OFR2 gives Cu3 V1 (Pm$\bar{3}$m) (with the lattice vectors of VIr$_{3}$) a calculated band gap of 0.00 eV.
PBEsol gives Al4 As2 P1 Sb1 (R3m) (uniaxially strained by +1% along [0001]) a calculated band gap of 0.33 eV.